DFT results

Kurrol's salt (NaPO3) (P2_1/c) by DFT (r2SCAN) => calculated minimum direct band gap 5.91 eV